First-principles data

RbErZnS3 in Cmcm, orthorhombic was studied in r²SCAN+rVV10 shifted to the HSE06 gap, where its refractive index at long wavelengths equals 2.16, its electronic permittivity equals 4.67, its refractive index at 589 nm equals 2.25, its birefringence at long wavelengths equals 0.104, its birefringence at 589 nm equals 0.123 and its Abbe number equals 19.
C10H22MnN4O16P4 in P-1, triclinic was studied in r²SCAN+U+rVV10 shifted to the HSE06 gap, where its refractive index at long wavelengths equals 1.64, its electronic permittivity equals 2.68, its refractive index at 589 nm equals 1.65, its birefringence at long wavelengths equals 0.131, its birefringence at 589 nm equals 0.139 and its Abbe number equals 54.
Within r²SCAN shifted to the HSE06 gap, Na2DyYS4 in P2/m, monoclinic is found to have a refractive index at long wavelengths of 2.21, an electronic permittivity of 4.88, a refractive index at 589 nm of 2.31, a birefringence at long wavelengths of 0.110, a birefringence at 589 nm of 0.136 and a Abbe number of 16.
Eu3GaO6 in Cmc21, orthorhombic was studied in r²SCAN shifted to the HSE06 gap, where its refractive index at long wavelengths equals 2.02, its electronic permittivity equals 4.10, its refractive index at 589 nm equals 2.11, its birefringence at long wavelengths equals 0.054, its birefringence at 589 nm equals 0.069 and its Abbe number equals 12.
Within r²SCAN shifted to the HSE06 gap, K3Ag2ZnF9 in C2/m, monoclinic is found to have a refractive index at long wavelengths of 4.72, an electronic permittivity of 22.3, a refractive index at 589 nm of 0.23, a birefringence at long wavelengths of 1.577, a birefringence at 589 nm of 0.160 and an onset of direct absorption at 1 per μm of 0.21 eV.
Cs7Ca4(N3)15 in P-1, triclinic was studied in r²SCAN shifted to the HSE06 gap, where its refractive index at long wavelengths equals 1.78, its electronic permittivity equals 3.17, its refractive index at 589 nm equals 1.82, its birefringence at long wavelengths equals 0.415, its birefringence at 589 nm equals 0.455 and its Abbe number equals 26.
Within r²SCAN+U shifted to the HSE06 gap, Ca6MnO8 in Fm-3m, cubic is found to have a refractive index at long wavelengths of 1.90, an electronic permittivity of 3.60, a refractive index at 589 nm of 1.95, a Abbe number of 23, an onset of direct absorption at 1 per μm of 4.08 eV and a calculated onset above band gap of 0.30 eV.
RbTl(HF2)2 in I422, tetragonal was studied in r²SCAN shifted to the HSE06 gap, where its refractive index at long wavelengths equals 1.57, its electronic permittivity equals 2.47, its refractive index at 589 nm equals 1.59, its birefringence at long wavelengths equals 0.007, its birefringence at 589 nm equals 0.007 and its Abbe number equals 44.
C2H4N2O4 in P-1 was studied in r²SCAN+rVV10 shifted to the HSE06 gap, where its refractive index at long wavelengths equals 1.62, its electronic permittivity equals 2.62, its refractive index at 589 nm equals 1.64, its birefringence at long wavelengths equals 0.336, its birefringence at 589 nm equals 0.356 and its Abbe number equals 41.
Within r²SCAN+rVV10 shifted to the HSE06 gap, AsPSe3 in Ima2 is found to have a refractive index at long wavelengths of 2.37, an electronic permittivity of 5.63, a refractive index at 589 nm of 2.69, a birefringence at long wavelengths of 0.585, a birefringence at 589 nm of 0.896 and an onset of direct absorption at 1 per μm of 2.24 eV.
C7H7Cl2NO2S in P-1, triclinic was studied in r²SCAN+rVV10 shifted to the HSE06 gap, where its refractive index at long wavelengths equals 1.76, its electronic permittivity equals 3.11, its refractive index at 589 nm equals 1.80, its birefringence at long wavelengths equals 0.355, its birefringence at 589 nm equals 0.396 and its Abbe number equals 27.
Within r²SCAN+rVV10 shifted to the HSE06 gap, C12H20O4 in P21 is found to have a refractive index at long wavelengths of 1.61, an electronic permittivity of 2.59, a refractive index at 589 nm of 1.62, a birefringence at long wavelengths of 0.036, a birefringence at 589 nm of 0.036 and a Abbe number of 73.
Within r²SCAN+U+rVV10 shifted to the HSE06 gap, FeIn2Cl8 in C2/m, monoclinic is found to have a refractive index at long wavelengths of 1.77, an electronic permittivity of 3.13, a refractive index at 589 nm of 1.81, a birefringence at long wavelengths of 0.085, a birefringence at 589 nm of 0.096 and a Abbe number of 27.
Within r²SCAN shifted to the HSE06 gap, LaSF in Pnma, orthorhombic is found to have a refractive index at long wavelengths of 2.09, an electronic permittivity of 4.35, a refractive index at 589 nm of 2.16, a birefringence at long wavelengths of 0.122, a birefringence at 589 nm of 0.139 and a Abbe number of 19. In the lab, LaSF (tetragonal, PbFCl type, P4/nmm) shows a refractive index of 2.06 (least principal value, immersion).
Within r²SCAN+rVV10 shifted to the HSE06 gap, FeTaTe3 in P21/m, monoclinic is found to have a refractive index at long wavelengths of 5.43, an electronic permittivity of 29.4, a refractive index at 589 nm of 3.41, a birefringence at long wavelengths of 3.305, a birefringence at 589 nm of 1.268 and an onset of direct absorption at 1 per μm of 0.47 eV.
Cs3Tl3CuBr8 in C2/m was studied in r²SCAN+rVV10 shifted to the HSE06 gap, where its refractive index at long wavelengths equals 1.83, its electronic permittivity equals 3.36, its refractive index at 589 nm equals 1.90, its birefringence at long wavelengths equals 0.094, its birefringence at 589 nm equals 0.136 and its onset of direct absorption at 1 per μm equals 2.07 eV.
NaEuP3O9 in P-1, triclinic was studied in r²SCAN shifted to the HSE06 gap, where its refractive index at long wavelengths equals 1.58, its electronic permittivity equals 2.51, its refractive index at 589 nm equals 1.60, its birefringence at long wavelengths equals 0.028, its birefringence at 589 nm equals 0.030 and its Abbe number equals 56.
Within r²SCAN+U shifted to the HSE06 gap, SrMgVF6 in P-31c, trigonal is found to have a refractive index at long wavelengths of 1.44, an electronic permittivity of 2.07, a refractive index at 589 nm of 1.45, a birefringence at long wavelengths of 0.001, a birefringence at 589 nm of 0.001 and a Abbe number of 87.
Cs2RbNbBr8 in P2/m, monoclinic was studied in r²SCAN+rVV10 shifted to the HSE06 gap, where its refractive index at long wavelengths equals 2.00, its electronic permittivity equals 3.98, its refractive index at 589 nm equals 1.86, its birefringence at long wavelengths equals 0.072, its birefringence at 589 nm equals 0.410 and its onset of direct absorption at 1 per μm equals 1.26 eV.
Within r²SCAN shifted to the HSE06 gap, Li3IO4 in Pmn21, orthorhombic is found to have a refractive index at long wavelengths of 1.84, an electronic permittivity of 3.38, a refractive index at 589 nm of 1.88, a birefringence at long wavelengths of 0.213, a birefringence at 589 nm of 0.237 and a Abbe number of 25.
BiSnS2Cl in C2/m, monoclinic was studied in r²SCAN+rVV10 shifted to the HSE06 gap, where its refractive index at long wavelengths equals 3.26, its electronic permittivity equals 10.6, its refractive index at 589 nm equals 3.84, its birefringence at long wavelengths equals 0.566, its birefringence at 589 nm equals 0.950 and its onset of direct absorption at 1 per μm equals 1.40 eV.
Mg2Al2Se3S2 in P-3m1, trigonal was studied in r²SCAN+rVV10 shifted to the HSE06 gap, where its refractive index at long wavelengths equals 2.30, its electronic permittivity equals 5.30, its refractive index at 589 nm equals 2.40, its birefringence at long wavelengths equals 0.021, its birefringence at 589 nm equals 0.029 and its onset of direct absorption at 1 per μm equals 3.46 eV.
Within r²SCAN+rVV10 shifted to the HSE06 gap, C10H7Br5O in P-1, triclinic is found to have a refractive index at long wavelengths of 1.86, an electronic permittivity of 3.45, a refractive index at 589 nm of 1.91, a birefringence at long wavelengths of 0.299, a birefringence at 589 nm of 0.346 and a Abbe number of 22.
Within r²SCAN shifted to the HSE06 gap, Ba2Zn7F18 in P-1 is found to have a refractive index at long wavelengths of 1.52, an electronic permittivity of 2.31, a refractive index at 589 nm of 1.53, a birefringence at long wavelengths of 0.011, a birefringence at 589 nm of 0.011 and a Abbe number of 92.
Within r²SCAN+rVV10 shifted to the HSE06 gap, Rb2PaSb2S6 in C2/m, monoclinic is found to have a refractive index at long wavelengths of 2.45, an electronic permittivity of 6.03, a refractive index at 589 nm of 2.68, a birefringence at long wavelengths of 0.314, a birefringence at 589 nm of 0.489 and an onset of direct absorption at 1 per μm of 2.16 eV.
Within r²SCAN+rVV10 shifted to the HSE06 gap, Rb6I5Br in C2/m is found to have a refractive index at long wavelengths of 1.68, an electronic permittivity of 2.84, a refractive index at 589 nm of 1.72, a birefringence at long wavelengths of 0.000, a birefringence at 589 nm of 0.000 and a Abbe number of 28.
Within r²SCAN+rVV10 shifted to the HSE06 gap, C16H16N2 in Cc, monoclinic is found to have a refractive index at long wavelengths of 1.81, an electronic permittivity of 3.27, a refractive index at 589 nm of 1.87, a birefringence at long wavelengths of 0.195, a birefringence at 589 nm of 0.245 and a Abbe number of 17.
Within r²SCAN+U shifted to the HSE06 gap, KMn(CO3)(PO4) in P21 is found to have a refractive index at long wavelengths of 1.83, an electronic permittivity of 3.33, a refractive index at 589 nm of 1.90, a birefringence at long wavelengths of 0.204, a birefringence at 589 nm of 0.251 and a Abbe number of 14.
NaRaScSi2O7 in P21/m, monoclinic was studied in r²SCAN shifted to the HSE06 gap, where its refractive index at long wavelengths equals 1.72, its electronic permittivity equals 2.96, its refractive index at 589 nm equals 1.74, its birefringence at long wavelengths equals 0.029, its birefringence at 589 nm equals 0.031 and its Abbe number equals 54.
Sr6Lu2Al4O15 in C2 was studied in r²SCAN shifted to the HSE06 gap, where its refractive index at long wavelengths equals 1.78, its electronic permittivity equals 3.17, its refractive index at 589 nm equals 1.80, its birefringence at long wavelengths equals 0.020, its birefringence at 589 nm equals 0.020 and its Abbe number equals 50.
Tl2UPuBr8 in P2/m was studied in r²SCAN+U shifted to the HSE06 gap, where its refractive index at long wavelengths equals 1.90, its electronic permittivity equals 3.60, its refractive index at 589 nm equals 1.81, its birefringence at long wavelengths equals 0.150, its birefringence at 589 nm equals 0.240 and its onset of direct absorption at 1 per μm equals 1.68 eV.
Within r²SCAN+U shifted to the HSE06 gap, BiCr2SbO8 in Cmmm, orthorhombic is found to have a refractive index at long wavelengths of 2.26, an electronic permittivity of 5.09, a refractive index at 589 nm of 2.41, a birefringence at long wavelengths of 0.143, a birefringence at 589 nm of 0.127 and an onset of direct absorption at 1 per μm of 2.44 eV.